Q: What does HSE06 hybrid DFT give for the (110) surface of Sc4ZrRu5 (P4/mmm) (6.8 Å film) (remark: doubtful: it includes the strain energy of another functional's geometry)?
A: The γ_surf is 2.3 J/m².

Q: What does HISS give for the (101) surface of Cr2CoB2 (P4/mbm) (5.2 Å film) (remark: doubtful: it includes the strain energy of another functional's geometry)?
A: The γ_surf is 2.8 J/m².

Q: What does HSE06 hybrid DFT give for hcp aluminium (10-11) (P63/mmc, #194) (6.5 Å thick film) (remark: doubtful: it includes the strain energy of another functional's geometry)?
A: The γ_surf is 0.8 J/m².
In experiments on Al (Fm-3m), the mean surface energy is 0.98 J/m².

Q: What does r2SCAN+SOC give for Zr3Mn2Zn (1 1 0) (P4/mmm, #123) (4.5 Å thick film) (remark: doubtful: it includes the strain energy of another functional's geometry)?
A: The γ_surf is 1.5 J/m².

Q: What does HSEsol give for a (1 0 0)-oriented surface of CaTiF6 (calcium fluorotitanate) (C2/m, #12) (8.2 Å thick film) (remark: doubtful: it includes the strain energy of another functional's geometry)?
A: The γ_surf is 0.3 J/m².

Task: estimate the HISS result for the (100) surface of PbO (P212121) (7.9 Å film) (remark: doubtful: it includes the strain energy of another functional's geometry).
Answer: γ_surf 0.2 J/m²

Q: What does vdW-DF-cx give for In3BiTe (0 1 0) (P21/m, #11) (4.7 Å thick film) (remark: doubtful: it includes the strain energy of another functional's geometry)?
A: The γ_surf is 0.4 J/m².

Task: estimate the GGA-PBEsol result for LaY2Cu (1 1 0) (P4/mmm, #123) (9.9 Å thick film).
Answer: γ_surf 1.0 J/m²

Q: What does r2SCAN meta-GGA give for SrMgAg (1 0 0) (Pnma, #62) (7.7 Å thick film)?
A: The γ_surf is 0.7 J/m².

Task: estimate the GGA-PBEsol result for TaRh2 (0 1 0) (Cmcm, #63) (11.9 Å thick film).
Answer: γ_surf 2.9 J/m²

Q: What does r2SCAN meta-GGA give for the (010) surface of RbAgH2Br4 (I222) (4.0 Å film)?
A: The γ_surf is 0.1 J/m².

Task: estimate the optB88-vdW result for Ta2WGe3Si3 (0 0 1) (C2, #5) (6.6 Å thick film) (remark: doubtful: it includes the strain energy of another functional's geometry).
Answer: γ_surf 1.9 J/m²

Q: What does GGA-PBEsol give for the (110) surface of Ta3V2C5 (I4/mmm) (4.3 Å film)?
A: The γ_surf is 1.9 J/m².

Q: What does HSE06 hybrid DFT give for Mg2CdHgSe4 (0 1 0) (Cm, #8) (10.7 Å thick film)?
A: The γ_surf is 0.4 J/m².

Task: estimate the HSE06 hybrid DFT result for InTeS2 (11-20) (R-3m, #166) (5.7 Å thick film) (remark: doubtful: it includes the strain energy of another functional's geometry).
Answer: γ_surf 0.3 J/m²

Q: What does PET-MAD-S 1.6 (machine-learned potential) give for Mg2Zn3S4Se (1 0 0) (I-4m2, #119) (7.8 Å thick film)?
A: The γ_surf is 0.6 J/m².

Task: estimate the r2SCAN+D3(BJ)-ATM result for RhAsS (1 1 0) (P213, #198) (12.2 Å thick film).
Answer: γ_surf 1.9 J/m²

Task: estimate the PBEsol+D3(BJ) result for body-centered cubic strontium (1 1 1) (8.1 Å thick film) (remark: doubtful: it includes the strain energy of another functional's geometry).
Answer: γ_surf 0.6 J/m²

Q: What does HSE06 hybrid DFT give for a (0 1 0)-oriented surface of CdS (cadmium(II) sulfide) (Pmmn, #59) (19.1 Å thick film)?
A: The γ_surf is 0.3 J/m².

Q: What does GGA-PBEsol give for the (110) surface of RuIr8 (I4/mmm) (11.5 Å film)?
A: The γ_surf is 3.3 J/m².

Q: What does r2SCAN+rVV10 give for HfMn2P2 (1 0 0) (I4/mmm, #139) (3.8 Å thick film) (remark: doubtful: it includes the strain energy of another functional's geometry)?
A: The γ_surf is 1.4 J/m².

Task: estimate the r2SCAN meta-GGA result for the (101) surface of Ag4Cu (P4/mmm) (8.4 Å film).
Answer: γ_surf 1.1 J/m²

Task: estimate the PET-OMAD-S (machine-learned potential) result for the (110) surface of Pt3Ag5 (P4/mmm) (5.9 Å film).
Answer: γ_surf 1.5 J/m²

Task: estimate the r2SCAN meta-GGA result for Pd4Au5 (1 1 0) (I4/mmm, #139) (12.0 Å thick film).
Answer: γ_surf 1.3 J/m²